{"compound": "wurtzite GaN in which Ca replaces 18.8% of the cations and 6.25% of the N sites are left vacant for charge compensation", "system": "fully relaxed, single Ga39Ca9N45 SQS", "method": "r2SCAN+rVV10", "mean in-plane Born effective charge of Ga (plane normal to c) [e]": 2.59, "mean transverse (Born) effective charge Z*T of Ga for displacement and polarization along c [e]": 2.63, "mean in-plane Born effective charge of Ca (plane normal to c) [e]": 2.22, "mean transverse (Born) effective charge Z*T of Ca for displacement and polarization along c [e]": 2.42, "mean in-plane Born effective charge of N (plane normal to c) [e]": -2.69, "mean transverse (Born) effective charge Z*T of N for displacement and polarization along c [e]": -2.76}
{"compound": "Au at the Cu/TaN coincidence phase boundary, (111) plane of Cu against the Ta-terminated (0001) plane of WC-type TaN", "system": "interfacial solute density of one atom per 0.66 nm², 4:3 surface cells in coincidence at 30°, TaN side strained by -0.6% and -0.6%", "method": "r2SCAN", "remark": "not checked against measurements; an idealized interface, with no sites tried inside the TaN; the host has moments that may be an artifact; the conductor would break within itself first", "free-surface segregation energy in copper, solute on the Cu fracture surface, referenced to a bulk substitutional site (negative if bound) [eV]": -0.63}
{"compound": "4H-silicon carbide", "system": "S_C–Ga_Si, 4H polytype, charge 0, spin 1/2, on the hexagonal site of C and the hexagonal site of Si, about C1 symmetry, nucleus: C with 4 Si at 1.87 to 1.90 Å, 4.52 Å from the atom with the most spin", "method": "DD-PBE0 on HSE06 geometries", "remark": "may not be the lowest state of this charge; the cell is far too small for this state; sensitive to the k-mesh", "net unpaired spin inside the atomic Voronoi polyhedron [electrons]": 0.010}
{"compound": "a-In–Ga–Zn–O with cation ratio In:Ga:Zn = 2:1:1", "system": "O atom (bonded to 3 In and 1 Zn; 3.27 Å from the defect) at an O vacancy with one H 2.9 Å away (charge -1; as H on metal; the missing O was bonded to 2 In, 1 Ga and 1 Zn; the metals nearest to the vacant site are Ga at 1.6 Å, In at 1.9 Å, Zn at 2.3 Å, In at 2.3 Å and Zn at 3.0 Å)", "method": "r2SCAN", "remark": "such values missed their lab check; a learned potential made the glass; it may ionize in a larger cell; metals trap two of the electrons, and in HSE06 such forms are almost never as stable as charge +1", "¹⁷O quadrupole coupling constant (C_Q) [MHz]": 1.12, "electric-field-gradient (EFG) asymmetry η": 0.87}
{"compound": "amorphous Al2O3 on amorphous In3GaZn2O8", "system": "O atom (bonded to 1 H at 1.00 Å, 1 Zn at 2.00 Å and 2 In at 2.12 to 2.49 Å; bonded to the added H; 6.6 Å into the amorphous In3GaZn2O8 from the other interface) at W on In's site with added H (charge +3; spin moment 1 μB; 7.0 Å into the amorphous In3GaZn2O8 from the interface) in a stack", "method": "HSE06 ΔSCF", "remark": "atoms' shifts narrowly missed their lab check; one small model of the interface; the mean of any spin-split line; includes a wider rearrangement of the stack", "O 1s core-level shift (CLS) referenced to the same atom in the defect-free cell [eV]": 2.70}
{"compound": "HfF3* → HfF2* + F* on Si-terminated HfSi(210) (b < c < a)", "method": "RPBE//rev-vdW-DF2", "Ea from the adsorbed reactant [eV]": 1.15}
{"compound": "β-Si3N4(0001) with 6.0 NH2 and 6.0 NH per nm²", "system": "band of the antisymmetric Si-N stretch of N bonded to Hf and two Si (one mode per cell) at the reacting site after the step N-H* + N-HfCl3* → (N)2HfCl2* + HCl (earlier: HfCl4 binds at N-H and loses Cl as HCl), 1.5 nm² cell", "method": "PBEsol", "remark": "another conformer than in r2SCAN+rVV10; the product may have lower forms", "⟨d⟩ of the stretching bonds [Å]": 1.690}
{"compound": "Ga2O3 (amorphous)", "system": "reaction Ga-O + H2 → Ga-H + H-O of one molecule with one Ga-O bond, transition state for attack at the Ga of one GaO5 unit, on a typical 1.84 Å bond whose leaving O is shared by 3 Ga at 99° and 129° to it", "method": "r2SCAN+rVV10", "remark": "a learned potential made the glass; other bonds change too; reducing the cations instead may be far more favourable; the attacked bond doesn't fully break", "Bader effective charge of the Ga being attacked [e]": 1.88, "Bader charge on the leaving O atom [e]": -1.24, "AIM charge on the attacking hydrogen atom from the reactant molecule [e]": -0.34, "net atomic charge of the transferred H from Bader analysis [e]": 0.35}
{"compound": "the reaction O2* → 2 O* on Ir(211) precovered with 1.8 CH2CHCH2 per nm²", "system": "1.09 nm² cell", "method": "RPBE//rev-vdW-DF2", "remark": "any barrier to entering the layer is left out; no saddle was found on the path", "E_max(proposed path) − E(gas-phase reactant) [eV]": -1.91}
{"compound": "exchange reaction MoHCl3(g) + SiH4(g) → MoH2Cl2(g) + SiH3Cl(g)", "method": "CCSD(T)//ωB97X-D3(BJ)", "remark": "not checked against measurements", "ΔH_rxn at 298 K [kJ/mol]": 60.7}
{"compound": "vacuum-separated ZrO2 (100) slab containing 6 cation planes and constructed from the non-centrosymmetric orthorhombic structure (space group Pca2_1)", "system": "Sc-doped in the second cation plane, 2 Zr replaced and 1 O removed per 1×2 cell of 51 Å², no adsorbates, polar axis c", "method": "r2SCAN+rVV10", "remark": "not checked against measurements; includes a move of the O vacancy to the surface", "average ECN of Sc": 5.4, "average Sc bond length [Å]": 2.087, "average net Bader charge per Sc atom [e]": 2.09, "minimum Sc–Sc separation [Å]": 3.57, "minimum Sc–oxygen vacancy separation [Å]": 4.13, "mean bond-vector change far from the dopant atoms [Å]": 0.02}
{"compound": "zirconium disilicide", "space_group": "Cmcm, orthorhombic", "system": "O bound to the Zr vacancy, O coordinated by 2 Si", "method": "r2SCAN", "O vibrational energy ħω (lowest of three modes, frozen host lattice) [meV]": 38, "ħω_2 of O in the frozen host (ω1 ≤ ω2 ≤ ω3) [meV]": 45, "energy of the highest of the three local vibrational modes of O in a frozen host lattice [meV]": 84}
{"compound": "clean InP(110)", "system": "band of the symmetric Hf-Cl stretch of Cl bonded to Hf and In (mixed with the Hf-P stretch of P bonded to Hf and three In; one mode per cell) at the reacting site after the step HfCl4 → HfCl3* + Cl*, cell area 1.5 nm²", "method": "r2SCAN+rVV10", "remark": "not checked against measurements; noisy force constants; the product may have lower forms", "IR intensity per cell from the dynamic dipole normal to the surface [km/mol]": 6.7}
{"compound": "ordered Ga0.875Al0.125As", "space_group": "F-43m, cubic", "system": "Ir_Al, alloy with an ordered atomic arrangement", "method": "DD-RSH-CAM", "remark": "a lower state may be missing", "zero-phonon line (ZPL) for hole capture at q = -1 [eV]": 1.00}
{"compound": "the reaction MoOCl4* + SiCl3* → MoOCl3* + SiCl4* on Si-terminated Mo5Si3(110)", "method": "harmonic transition-state theory on r2SCAN+rVV10//rev-vdW-DF2", "remark": "the same calculation in rev-vdW-DF2 missed its lab check on barriers; a bond is so stretched that an adsorbate may be little more than its pieces; the barrier may be too low, as DFT didn't follow the whole path; a much lower path may exist", "common logarithm of the rate constant of the back reaction in s⁻¹ per site, at 300 °C and unit coverages": 1.6}
{"compound": "H-terminated Si0.5Ge0.5(100)-(2×1) with one H per dimer atom", "system": "etch step (*Ge)(*Si)(*SiH)GeH + HF(g) → (*Si)(*SiH)GeHF + *GeH (HF breaking the Ge-Ge back bond), reacting Ge with initial Ge–H 1.54 Å, Ge–Si 2.40 and 2.46 Å and Ge–Ge 2.44 Å, 2.44 Å bond cleaved, 1.22 nm² supercell", "method": "RPBE//r2SCAN+rVV10", "remark": "r2SCAN+rVV10 missed its lab check on barriers; one random arrangement of the alloy", "Ea (from the adsorbed state) [eV]": 1.73, "saddle-point energy relative to the separated-reactant asymptote [eV]": 1.75, "reverse barrier height [eV]": 0.96}
{"compound": "bare m-WO3(001)", "system": "reaction MeOH → OMe* + H* (dissociative adsorption), 1.08 nm² surface cell", "method": "RPBE//r2SCAN+rVV10", "remark": "not checked against measurements", "precursor-state adsorption energy before reaction (negative = bound) [eV]": -0.32, "ΔE_rxn from the separated reactants to the product [eV]": 1.08, "E_rxn at the most stable site found (product vs. separated reactants) [eV]": 0.79}
{"compound": "perovskite SrZrO3 with 1 Ga for Zr and 1 interstitial H in 8 formula units", "system": "lowest arrangement found, stress-free, space group P1, pseudocubic axes a ≤ b ≤ c, single domain at 0 K and fixed strain", "method": "r2SCAN+rVV10 with PBEsol's Born charges and ε∞", "remark": "this method missed its lab check; the cell is polar, so this may be a frozen ferroelectric's response", "average static dielectric constant": 32.1, "static dielectric constant along a": 29.5, "zero-frequency dielectric constant for E ∥ b": 30.8, "c-axis static dielectric constant": 35.8}
{"compound": "gaseous Te(NH2)(NEt2)", "system": "name: amido(diethylamido)tellurium", "method": "ωB97M-V//ωB97X-D3(BJ)", "remark": "not checked against measurements; the ion is at best metastable", "adiabatic ionization energy (AIE) [eV]": 7.07}
{"compound": "gas-phase protolysis ScCp2Cl + HI → ScCp2I + HCl", "method": "ωB97X-D3(BJ)", "ΔrS(298 K, 1 bar) [J/(mol K)]": -7.5, "ΔZPE of reaction [kJ/mol]": 2.8}
{"compound": "O interface diffusion at the Ir(111) ∥ TaN(0001) CSL interface (WC-type TaN, N termination)", "system": "16:13 coincidence cell, rotation angle 13.9°, TaN strained by 2.7% and 2.7%", "method": "PBEsol", "remark": "the same calculation in r2SCAN missed its lab check; an idealized interface", "substitutional oxygen energy relative to the most stable oxygen state there [eV]": 0.57}
{"compound": "indium(III) antimonide", "system": "Au_In", "method": "DD-RSH-CAM", "remark": "this charge state isn't settled", "shortest Au–Sb bond length, q = 0 [Å]": 2.66, "displacement of Au from the lattice site in charge state 0 [Å]": 0.01, "shortest Au–Sb bond length, q = -1 [Å]": 2.67, "displacement of Au from the lattice site in charge state -1 [Å]": 0.01}
{"compound": "Ag on an interfacial Si site (coincidence interface, Si-terminated CoSi2(111) / Ta-terminated WC-type TaN(0001))", "system": "solute on an Si site, 2.6 Å from the interface, 0.86 nm²/solute, 7:12 matched surface cells, rotated 10.9°, TaN strained by -2.2%/-2.2%", "method": "r2SCAN", "remark": "not checked against measurements; an idealized interface, with no sites tried inside the TaN", "ΔE_seg from a substitutional site in bulk CoSi2 (negative = attractive) [eV]": -0.50}
{"compound": "Si(111):H", "system": "reaction Si(SiH3)4(g) + H* → Si(SiH3)3* + SiH4(g) (exchange with a surface group; the two bonds swap partners) at a surface Si atom, 1.15 nm² surface cell", "method": "RPBE//r2SCAN+rVV10", "remark": "not checked against measurements", "Ea from the adsorbed state [eV]": 3.40, "ΔETS with reactants at infinite separation as reference [eV]": 3.68, "reverse reaction barrier, largest minimum-to-saddle-point rise [eV]": 3.02, "overall activation energy, largest rise from any state to a later one, with desorption included [eV]": 3.68}